polar orthorhombic (Pca21) ZrO2 with Fe on 6.25% of the cation sites and compensating vacancies on 1.56% of the O sites, stress-free, one quasi-random Zr30Fe2O63 cell
functional: r²SCAN+rVV10
remark: not checked against measurements
a-axis lattice parameter: 5.258 angstrom
b-axis lattice constant: 5.048 angstrom
c: 5.082 angstrom